baddeleyite-type hafnium dioxide, Ti_{i} defect, net magnetization 1 μB (q = +1), 0 μB (q = 0) | r²SCAN (remark: the spin is unsure; the host also self-traps holes; such energies were too low in their lab check) | vertical emission energy for radiative hole capture at charge state 0: 3.33 eV